DFT results

r2SCAN+rVV10 predicts that the (0001) surface plane of thallium actinium sulfide (TlAcS2) (space group R-3m, #166) has an ionisation energy of 4.90 eV.
G₀W₀@r2SCAN predicts that lead yttrium fluoride (PbY2F8) (space group C2/m, #12) has a calculated Eg^G₀W₀ of 9.17 eV.
r²SCAN gives calcium nickel germanide (Ca6Ni16Ge7) (space group Fm-3m, #225) a density of 6.68 g/cm3, an energy above the lowest-energy combination of other phases of 49 meV atom⁻¹, a cohesive energy per atom of 4.29 eV per atom and a DOS(EF) of 0.65 per eV per atom.
r²SCAN predicts that Ba5Ta2O9I2 (space group P6_3/mmc, #194) has a bulk modulus K of 41 GPa.
r2SCAN+rVV10 gives Y2AlO4Cl (space group Pbcm) a density of 4.56 g/cm3, an energy above the lowest-energy combination of other phases of 51 meV atom⁻¹ and a cohesive energy per atom of 6.73 eV per atom.
r2SCAN+U predicts that YBi3O6 (space group I-42m) has a ΔHf of -2.02 eV per atom.
HSE06 gives barium hafnium oxide (Ba3Hf5O13) (space group Pmma, #51) a calculated band gap of 5.01 eV.
r2SCAN+rVV10 gives Ca3Mg2As2Te2 (space group R-3m, #166) a bulk modulus K of 49 GPa.
r²SCAN predicts that the (211) surface plane of molybdenum manganese silicide (Mo2MnSi2) (space group P4/mbm, #127) (slab: large) has a carbon adsorption energy calculated with the r²SCAN functional of 1.79 eV, an oxygen adsorption energy calculated with the r²SCAN functional of -1.15 eV and a r2SCAN adsorption energy of C relative to that of O of 2.94 eV.
PBEsol predicts that PaV2Si2C (space group P4/mmm, #123) has a bulk modulus K of 203 GPa.
r²SCAN predicts that TeSO6 (space group P-1, #2) has a total magnetic moment per atom of 0.00 Bohr magnetons per atom.
r²SCAN gives ThHfSi2O8 (space group C2/c, #15) a volume per atom of 12.1 Å³/atom.
r²SCAN predicts that the Sm-Rh-Sn compound Sm4RhSn4 (space group Pnma, #62) (remark: 4f moments left out) has a total magnetic moment per atom of 0.00 Bohr magnetons per atom.
r2SCAN+rVV10 gives ordered In0.25Ga0.75Te (space group P2/m, #10) a modulus of rigidity of 12 GPa and an elastic modulus (E) of 32 GPa.
r2SCAN+rVV10 gives cesium tantalum telluride (CsTa7Te4) (space group Cmmm, #65) a modulus of rigidity of 29 GPa and an elastic modulus (E) of 74 GPa.
r²SCAN predicts that the Ba-Pd-Au-Al compound Ba3PdAu2Al9 (space group P4/nmm, #129) has a volume per atom of 22.8 Å³/atom.
r2SCAN+D4 predicts that SbTe2 (space group C2/m, #12) has a ΔHf of -0.06 eV per atom.
r²SCAN predicts that the (11-2) surface of CoPd2Pt2 (space group P2/m) has a surface energy γ of 1.61 J/m².
r²SCAN predicts that the Nb-Mn-Fe-Al compound Nb2Mn2FeAl (space group Cmcm, #63) has a ΔHf of -0.17 eV per atom.
r2SCAN, from the Fermi surface predicts that Co3Be2Al (space group P-3m1) has an average plasma frequency ωp of 5.53 eV.
r2SCAN+rVV10 gives Ba3Sn2(BO3)3Br (space group C222_1, #20) a ΔHf of -2.60 eV per atom.
r²SCAN gives the Ru-Rh-Pd-Au compound Ru9Rh6PdAu8 (space group C2/m, #12) a ΔHf of 0.04 eV per atom.
HSE06 gives CsZn2ScS4 (space group P-3m1) a calculated smallest direct gap of 3.32 eV.
r2SCAN+rVV10 gives KBiSe2 (space group C2/c) a modulus of rigidity of 11 GPa and an elastic modulus (E) of 28 GPa.
r²SCAN gives the V-Ga compound V2Ga5 (space group P4/mbm, #127) a total magnetic moment per atom of 0.00 Bohr magnetons per atom.
r²SCAN predicts that the La-Ni-Zn compound LaNi2Zn3 (space group P6/mmm, #191) has a ΔHf of -0.37 eV per atom.
r2SCAN+U predicts that Mn2Si3O(PO4)6 (space group R-3, #148) has a volume per atom of 12.5 Å³/atom.
HSE06 predicts that Ca2RhNbO6 (space group P21/c) has a total magnetic moment per atom of 0.00 Bohr magnetons per atom.
r²SCAN gives the (10-1) surface plane of magnesium zinc oxide (MgZn2O3) (space group P2_1/c, #14) a surface energy γ of 1.09 J/m².
rev-vdW-DF2 predicts that Cu2Sc5Te8 (space group R-3m) has a calculated band gap of 0.00 eV.
r2SCAN+rVV10 predicts that In6AsP5 (space group P3m1) has a ΔHf of -0.34 eV per atom.
r²SCAN predicts that Ca2Rh2Al (space group Immm) has a modulus of rigidity of 34 GPa and an elastic modulus (E) of 89 GPa.